First-principles data

We ran r2SCAN on the zinc hafnium nitride ZnHfN₂ (space group No. 122) (spin polarisation off) and found that its volume per atom is 13.4 Å³ per atom.
When the titanium germanide Ti₆Ge (space group No. 12) (spin polarisation off) is calculated with r2SCAN, the volume per atom is 16.6 Å³ per atom.